Simulation summary

According to DFT (PBEsol), triclinic ordered Na1.5Li0.5ZnGeSe4 (P1, no. 1) has a mean electronic relative permittivity of 5.706 and a long-wavelength refractive index (mean over directions) of 2.389.

At the N12 level, K4Cu4SeS3 (Imm2) (+1.2% biaxial strain in the (010) plane) shows a volume of 22.3 Å³/atom.

At the hybrid DFT (HSE06) level, B2NP (P-4m2) (at 2 GPa) shows a volume of 8.5 Å³/atom.

At the r2SCAN+SOC level, rhombohedral lutetium silver carbide Lu2AgC (R-3m, no. 166) shows a volume of 19.1 Å³/atom.

According to PBEsol+U, trigonal barium tin vanadium oxide BaSnV2O8 (P-3m1, no. 164) has an elastic constant C33 of 97.68 GPa, an elastic constant C44 of 21.07 GPa, a Poisson's ratio (Hill average) of 0.339, a longitudinal speed of sound in a polycrystal of 5.070 km/s, a transverse speed of sound in a polycrystal of 2.501 km/s and an elastic Debye temperature of 330.2 K.

According to optPBE-vdW, tetragonal Fe-Pt-Ni-Pd compound Fe6Pt4NiPd (I4/mmm, no. 139) has an energy of formation of -0.15 eV/atom.

At the hybrid DFT (HSE06) level, tetragonal Si5CGe4 (I-4m2, no. 119) (at 3 GPa) shows a volume of 18.2 Å³/atom.

According to RS-DDH, tetragonal rubidium copper chloride RbCuCl2 (P4/nmm, no. 129) has a theoretical smallest direct gap of 4.786 eV.